Task: estimate the r2SCAN meta-GGA result for an O vacancy with added F near the interface of SiO2 on the polar faces of 4H-SiC (model 3) (0.8 Å into the amorphous SiO2 from interface 1, the Si face, (0001), of 4H-SiC against SiO2) (remark: one site in one model; its depth differs with its charge; not checked against measurements).
Answer: binding energy (positive if bound) relative to interstitial F 3.1 Å into the amorphous SiO2 (Fermi level at the VBM of 4H-SiC) 3.51 eV